With r2SCAN, we obtain for Mo2Ru2CN3 in P3m1, #156 a mean atomic volume of 10.4 A^3/atom.

With MACE-MPA-0 (machine-learned potential), we obtain for Y4MnCuTi2O12 in P-1, #2 a mean atomic volume of 12.0 A^3/atom.

Calculations on La2YLuO6 in Pm, #6 with PBE (remark: doubtful) yield a hole conductivity effective mass (directional harmonic mean) of 6.880 m₀.

Calculations on V2MnRu in P4/mmm, #123 with PBEsol yield a mass per unit volume of 8.748 g/cm^3, an average distance from each atom to its closest neighbor of 2.488 angstrom, an a-axis lattice constant of 2.894 angstrom, a cell parameter along the c axis of 5.845 angstrom and a mean Ru-site bond distance (CN = 8) of 2.572 angstrom.

Calculations on NiN6H12O4 in C2/m, #12 (uniaxial strain ε = +1.2% along [010]) with r2SCAN+rVV10 yield a mean atomic volume of 7.9 A^3/atom.

Calculations on GaAlBN3 in P3m1, #156 (under 1.5 GPa) with PBE yield a relative change in volume ΔV/V_0 of -0.702 %.

Calculations on Ir2Co5Ni in C2/m, #12 (uniaxial strain ε = +1.6% along [100]) with PBE yield a calculated band gap of 0.00 eV.

Calculations on fluorite-type PtGa2 (-0.8% (001) biaxial strain) with PBE yield a mass per unit volume of 10.27 g/cm^3, an average distance from each atom to its closest neighbor of 2.600 angstrom, a shortest Pt–X distance (X in the first shell) of 2.600 angstrom, a d_max from Pt to its first coordination shell of 2.600 angstrom and a perpendicular strain ε_⊥ along the (001) normal of 1.298 %.

Calculations on Fe6AlSbN2 in I-42m, #121 (lattice parameters set to Fe6AlAsN2 values) with PBE (remark: doubtful: the cell's symmetry or starting geometry may have kept it from a lower structure) yield an average distance from each atom to its closest neighbor of 2.011 angstrom and a mean Sb-site bond distance (CN = 8) of 2.636 angstrom.

Calculations on TiHfSi in P63/mmc, #194 with PET-MAD-S 1.6 (machine-learned potential) yield an elastic stiffness constant C44 of 75.61 GPa, a ν (Hill average) of 0.265, a longitudinal wave speed c_L in a polycrystal of 5.130 km s⁻¹, an isotropic aggregate V_S of 2.902 km s⁻¹ and a θ_D^el of 376.1 K.

Calculations on Ge3N4 (trigermanium tetranitride) in I-43d, #220 with PBE+D3(BJ) yield a heat of formation of -0.07 eV/atom. Experimentally, Ge3N4 (phase not stated) has a formation enthalpy of -68.2 kJ/mol (298 K).

Calculations on a sheet of GaS with HSE06@PBE yield a calculated band gap of 3.36 eV.

Calculations on BaMn6CoO12 in R-3, #148 with r2SCAN yield a magnetic moment per atom of 1.25 μB/atom.

With PBE+SOC, we obtain for ordered Hf0.25Ti0.75Si2 in C222, #21 a density of states within about 0.4 eV of the Fermi energy of 0.351 states/eV per atom.

With PBEsol, we obtain for a sheet of BiSbSe2Te an electron affinity (EA) of 4.78 eV.

With r2SCAN, we obtain for alpha-quartz SiO2 in P3121 (+0.75% biaxial strain in the (0001) plane) an average electron effective mass of 0.50 m₀. When SiO2 (amorphous) is measured, the electron mass is 0.5 m_e (film, tunnelling effective mass, thermally grown thin oxide, Fowler-Nordheim tunnelling).

Calculations on SnSi2O6 in C222 with PBE yield a mass per unit volume of 3.018 g/cm^3, an average distance from each atom to its closest neighbor of 1.661 angstrom, an a-axis lattice constant of 5.239 angstrom, a b-axis length of 9.621 angstrom, a cell parameter along the c axis of 5.913 angstrom and a mean Sn-site bond distance (CN = 4) of 1.944 angstrom.

With PBE, we obtain for ordered Si0.25Ge0.75 in P-6m2, #187 a calculated band gap of 0.17 eV.

Calculations on HfCoNi2Si4 in Pm, #6 (under 10 GPa) with PBEsol yield a d_max from Si to its first coordination shell of 2.679 angstrom and a relative change in volume ΔV/V_0 of -5.276 %.

With GLLB-SC, we obtain for Zn6SSe3Te2 in P3m1, #156 a hole conductivity effective mass (directional harmonic mean) of 0.267 m₀.

With r2SCAN, we obtain for InGaAlN3 in P3m1, #156 a mean atomic volume of 12.4 A^3/atom.

With PBEsol, we obtain for ZrP2S6 in Fdd2 (+1.2% biaxial strain in the (100) plane) an a-axis lattice constant of 7.756 angstrom, a b-axis length of 11.67 angstrom, a cell parameter along the c axis of 22.10 angstrom, a mass per unit volume of 2.295 g/cm^3, an average distance from each atom to its closest neighbor of 2.085 angstrom and a shortest Zr–X distance (X in the first shell) of 2.548 angstrom.

Calculations on SnGeSi2O8 in P2/m (+1.5% biaxial strain in the (001) plane, other dimensions held) with PBEsol yield a hole conductivity effective mass (directional harmonic mean) of 1.344 m₀, an E(ε) − E(0) of 7.361 meV atom⁻¹ and a mean in-plane stress (negative in compression) of 8.615 GPa.

With PET-MAD-S 1.6 (machine-learned potential), we obtain for Ti2V2Si3Ge in Pm, #6 a lowest q = 0 optical phonon frequency ν_opt (minus sign if imaginary) of 143.6 1/cm.